Compound; Space group; Functional; Result
tetragonal Sc₂CoGa; P4/mmm, no. 123; DFT-PBEsol; "density 5.506 g/cm³; nearest-neighbor distance averaged over all atoms 2.736 Å; unit-cell edge length a 3.171 Å; c 6.557 Å; average distance from the Ga site to its 14 nearest neighbors 3.013 Å"
tetragonal MgPd₄Zn₄; I4/mmm, no. 139; DFT-r2SCAN; cell volume per atom 14.5 Å3/atom
rhombohedral Ge₈Si₇C; R3m, no. 160; PET-OMat-S (machine-learned potential); compression modulus 75 GPa
V4Mo3Ru; P4/mmm; DFT (LDA); DOS near EF (about ±0.2 eV) 0.644 states/eV per atom